Computed values

According to r²SCAN+U, Ba2CoInO5 [P2_1, No. 4] has an elastic constant (C46) of -1.4 GPa.

According to r²SCAN+rVV10, CdZn2Te3 [Cc, No. 9] has an elastic constant (C44) of 18.0 GPa, an elastic constant (C55) of 17.6 GPa, an elastic constant (C66) of 22.9 GPa, an elastic constant (C15) of 7.4 GPa, an elastic constant (C25) of -6.9 GPa and an elastic constant (C35) of 0.2 GPa.